First-principles data

| Compound | Space group | Theory | Result |
|---|---|---|---|
| MgZn₄Co₆O₁₆ | Cm, monoclinic | r²SCAN+U | mean Bader charge (Mg) 1.76 e; mean Bader charge (Zn) 1.35 e; mean Bader charge (Co) 1.61 e; mean Bader charge (O) -1.05 e |
| YMgPd₂Ga₂ | P3̄m1, trigonal | r2SCAN | mean Bader charge (Y) 1.76 e; mean Bader charge (Mg) 1.59 e; mean Bader charge (Pd) -1.40 e; mean Bader charge (Ga) -0.28 e |
| Rb₃CdZn₂F₉ | P3̄m1, trigonal | r2SCAN | mean Bader charge (Rb) 0.90 e; mean Bader charge (Cd) 1.49 e; mean Bader charge (Zn) 1.52 e; mean Bader charge (F) -0.80 e |
| HgNb₂O₆ | C2/m, monoclinic | r2SCAN | mean Bader charge (Hg) 1.22 e; mean Bader charge (Nb) 2.81 e; mean Bader charge (O) -1.14 e |
| Ba2Cu2Al3 | C2/m | r2SCAN | mean Bader charge (Ba) 1.01 e; mean Bader charge (Cu) -1.57 e; mean Bader charge (Al) 0.37 e |
| Mg₂VN₃ | C2/c, monoclinic | r2SCAN | mean Bader charge (Mg) 1.71 e; mean Bader charge (V) 2.02 e; mean Bader charge (N) -1.82 e |
| YAu₆Zn₆ | P6/mmm, hexagonal | r2SCAN | mean Bader charge (Y) 1.86 e; mean Bader charge (Au) -0.72 e; mean Bader charge (Zn) 0.41 e |
| MoCrCoIr | Pmmm, orthorhombic | r2SCAN | mean Bader charge (Mo) 0.59 e; mean Bader charge (Cr) 0.75 e; mean Bader charge (Co) -0.11 e; mean Bader charge (Ir) -1.23 e |
| W₃Cr₂ | P4/mmm, tetragonal | r2SCAN | mean Bader charge (W) -0.17 e; mean Bader charge (Cr) 0.26 e |
| Ti₁₁CuP₈ | Pbam, orthorhombic | r2SCAN | mean Bader charge (Ti) 1.34 e; mean Bader charge (Cu) -0.46 e; mean Bader charge (P) -1.78 e |
| BaPaTaS₆ | P3̄1c, trigonal | r²SCAN+rVV10 | mean Bader charge (Ba) 1.58 e; mean Bader charge (Pa) 2.35 e; mean Bader charge (Ta) 2.27 e; mean Bader charge (S) -1.03 e |
| Ag2ZnSiS4 | Pmn21 | r2SCAN | mean Bader charge (Ag) 0.45 e; mean Bader charge (Zn) 0.99 e; mean Bader charge (Si) 2.68 e; mean Bader charge (S) -1.14 e |
| CuAg₉ | Pmmm, orthorhombic | r2SCAN | mean Bader charge (Cu) 0.11 e; mean Bader charge (Ag) -0.01 e |
| ZnBeTe₂ | I4̄2d, tetragonal | r²SCAN+rVV10 | mean Bader charge (Zn) 0.58 e; mean Bader charge (Be) 1.55 e; mean Bader charge (Te) -1.07 e |
| C20H14O2S2 | C2/c | r²SCAN+rVV10 | mean Bader charge (C) 0.04 e; mean Bader charge (H) 0.06 e; mean Bader charge (O) -1.18 e; mean Bader charge (S) 0.43 e |
| CsCdNpTe₃ | Cmcm, orthorhombic | r²SCAN+rVV10 | mean Bader charge (Cs) 0.79 e; mean Bader charge (Cd) 0.48 e; mean Bader charge (Np) 1.67 e; mean Bader charge (Te) -0.98 e |
| BaCrN2 | Cmce | r2SCAN | mean Bader charge (Ba) 1.43 e; mean Bader charge (Cr) 1.53 e; mean Bader charge (N) -1.48 e |
| ErNi2P2 | I4/mmm | r2SCAN | mean Bader charge (Er) 1.67 e; mean Bader charge (Ni) -0.05 e; mean Bader charge (P) -0.78 e |
| MnFeRuSi | F4̄3m, cubic | r2SCAN | mean Bader charge (Mn) 0.68 e; mean Bader charge (Fe) -0.02 e; mean Bader charge (Ru) -0.90 e; mean Bader charge (Si) 0.25 e |
| CaScOsO₆ | P3̄1c, trigonal | r2SCAN | mean Bader charge (Ca) 1.67 e; mean Bader charge (Sc) 2.10 e; mean Bader charge (Os) 2.77 e; mean Bader charge (O) -1.09 e |
| K₂UMoO₆ | I4/mmm, tetragonal | r²SCAN+U | mean Bader charge (K) 0.85 e; mean Bader charge (U) 2.98 e; mean Bader charge (Mo) 2.43 e; mean Bader charge (O) -1.18 e |
| C₁₃H₁₃ClN₂OS | P1̄, triclinic | r²SCAN+rVV10 | mean Bader charge (C) 0.19 e; mean Bader charge (H) 0.13 e; mean Bader charge (O) -1.22 e; mean Bader charge (N) -1.32 e; mean Bader charge (S) -0.04 e; mean Bader charge (Cl) -0.25 e |
| ErZn₃ | Pnma, orthorhombic | r2SCAN | mean Bader charge (Er) 1.53 e; mean Bader charge (Zn) -0.51 e |
| NaAgPbF₆ | P4₂nm, tetragonal | r2SCAN | mean Bader charge (Na) 0.92 e; mean Bader charge (Ag) 0.86 e; mean Bader charge (Pb) 2.46 e; mean Bader charge (F) -0.71 e |
| RbSrBiCl₆ | P3̄1c, trigonal | r²SCAN+rVV10 | mean Bader charge (Rb) 0.88 e; mean Bader charge (Sr) 1.63 e; mean Bader charge (Bi) 1.77 e; mean Bader charge (Cl) -0.71 e |
| Ta₅VW₄ | P4/mmm, tetragonal | r2SCAN | mean Bader charge (Ta) 0.54 e; mean Bader charge (V) 0.30 e; mean Bader charge (W) -0.75 e |
| TaMo10 | C2/m | r2SCAN | mean Bader charge (Ta) 0.62 e; mean Bader charge (Mo) -0.06 e |
| SrPd₃Ga₂ | P6/mmm, hexagonal | r2SCAN | mean Bader charge (Sr) 1.41 e; mean Bader charge (Pd) -0.67 e; mean Bader charge (Ga) 0.29 e |
| HfSnS₄ | C2/m, monoclinic | r²SCAN+rVV10 | mean Bader charge (Hf) 2.27 e; mean Bader charge (Sn) 1.70 e; mean Bader charge (S) -0.99 e |
| Cr₂AsN | Pmmn, orthorhombic | r2SCAN | mean Bader charge (Cr) 1.23 e; mean Bader charge (As) -0.89 e; mean Bader charge (N) -1.57 e |
| Ba3AsP2 | P-62m | r²SCAN+rVV10 | mean Bader charge (Ba) 1.30 e; mean Bader charge (As) -1.28 e; mean Bader charge (P) -1.31 e |
| YPt6Sn | P4/mmm | r2SCAN | mean Bader charge (Y) 1.81 e; mean Bader charge (Pt) -0.51 e; mean Bader charge (Sn) 1.24 e |